Al5 Cu1 Ru1 (P-6m2) | SevenNet-l3i5 (machine-learned potential) | minimum optical phonon frequency ω<sub>min</sub> at the Γ point (imaginary modes negative) 24.91 cm⁻¹